Calculated properties

crystal & symmetry & functional & remark & result \\
\hline
K$_{3}$PbTi$_{2}$(CN$_{2}$)$_{6}$ & R3, #146 & DFT (r2SCAN) & with spin-orbit coupling & energy above the convex hull of competing phases 42 meV per atom \\
CuAgC & P-3 & DFT (r2SCAN) & - & energy above the convex hull of competing phases 53 meV per atom \\
Zn$_{2}$(CO$_{3}$)S & P2, #3 & r2SCAN+rVV10 & - & energy above the convex hull of competing phases 56 meV per atom; cohesive energy of the solid 4.62 eV/atom \\
Ag$_{4}$RuO$_{5}$ & P$\bar{1}$, #2 & DFT (r2SCAN) & - & energy above the convex hull of competing phases 7 meV per atom; cohesive energy of the solid 3.67 eV/atom \\
ordered BiSbTe$_{0.5}$Se$_{2.5}$ & P$\bar{1}$, #2 & r2SCAN+rVV10 & - & energy above the convex hull of competing phases 33 meV per atom \\
Li$_{2}$B$_{3}$O$_{4}$N & Cmc2$_{1}$, #36 & DFT (r2SCAN) & - & energy above the convex hull of competing phases 84 meV per atom \\
V3Tc2O10 & P42/mnm & r2SCAN+U & - & energy above the convex hull of competing phases 2 meV per atom \\
Co2Pd7Te6 & C2 & DFT (r2SCAN) & - & energy above the convex hull of competing phases 71 meV per atom; cohesive energy of the solid 3.71 eV/atom; DOS(E$_{F}$) 0.43 per eV per atom \\
BaNi$_{2}$TiO$_{6}$ & C2/m, #12 & r2SCAN+U & - & energy above the convex hull of competing phases 29 meV per atom \\
Nb$_{6}$C & P$\bar{1}$, #2 & DFT (r2SCAN) & - & energy above the convex hull of competing phases 58 meV per atom; cohesive energy of the solid 6.80 eV/atom; DOS(E$_{F}$) 0.78 per eV per atom \\
ScRh$_{2}$As$_{2}$ & I4/mmm, #139 & DFT (r2SCAN) & - & energy above the convex hull of competing phases 236 meV per atom \\
Co6RhPt & Fm-3m & DFT (r2SCAN) & - & energy above the convex hull of competing phases 28 meV per atom; DOS(E$_{F}$) 0.69 per eV per atom \\